trigonal ZnMnSeS (space group P3m1, No. 156) by GGA-PBE (remark: doubtful: the gap is so narrow that the bands may be crossed or inverted) → calculated band gap 0.08 eV
In2GaAlS6 (space group P-6m2) by HSE06@PBE → calculated band gap 1.30 eV
tetragonal Cs<sub>2</sub>Pb<sub>2</sub>Cl<sub>3</sub>I<sub>3</sub> (space group P-4m2, No. 115) by HSE06@PBE → calculated band gap 2.45 eV
tetragonal PtSe (space group P4<sub>2</sub>/mmc, No. 131) by HSEsol → calculated band gap 0.87 eV
orthorhombic GeS (space group Pnma, No. 62), on the lattice of SnS by HSE06@PBE → calculated band gap 2.09 eV [measured: unstrained GeS (orthorhombic, Pnma): band gap = 1.8 eV]
monoclinic SnGeSi<sub>4</sub>N<sub>8</sub> (space group Pm, No. 6), +3% uniaxial strain along [001] by HSE06@PBE → calculated band gap 4.05 eV
orthorhombic RbKSe<sub>3</sub> (space group Cmc2<sub>1</sub>, No. 36) by HSE06@PBE → calculated band gap 1.50 eV
trigonal Mg<sub>3</sub>ZnSe<sub>4</sub> (space group P3m1, No. 156) by LDA → calculated band gap 1.87 eV